DFT results

Calculations on rhombohedral Ca₄GeNi₄Si₃ in R3 with HSE06 yield a volume of 19.2 Å^3/atom.